Computed values

At the PBEsol on HSE06 geometries level, Pd on Ga's site in wurtzite GaN (P63mc) (charge +1, spin 1, about C3v symmetry, nucleus: Ga with 4 N at 1.93 to 1.98 Å, 3.18 Å from the atom with the most spin, mean of 3 alike) (remark: the isotropic part lacks core polarization) shows an A_iso(⁶⁹Ga) of -14.6 MHz and a b(⁶⁹Ga) (axial hf term, A∥ = a + 2b) of 0.49 MHz.
At the DD-PBE0 on HSE06 geometries level, F on O's site next to Fe on Ga's site in β-Ga2O3 (C2/m) (charge +1, spin 5/2, on the O site with 3 Ga at a mean 1.91 Å and the Ga site with 6 O at a mean 2.00 Å, about C1 symmetry, nucleus: Ga with 4 O at 1.83 to 1.86 Å, 3.35 Å from the atom with the most spin) (remark: the isotropic part lacks core polarization) shows an A_iso(⁶⁹Ga) of 6.34 MHz and a b(⁶⁹Ga) (axial hf term, A∥ = a + 2b) of 0.87 MHz.